First-principles data

| Crystal | Space group | System | Theory | Remark | Migration volume (in the basal plane) [Å³] | Vineyard attempt frequency (in the basal plane) [THz] | Magnitude of the saddle's imaginary frequency (in the basal plane) [THz] |
|---|---|---|---|---|---|---|---|
| MoSi₂ (molybdenum disilicide) | I4/mmm | missing Si atom (VSi) | r²SCAN | not checked against measurements | 1.6 | 8.6 | 3.3 |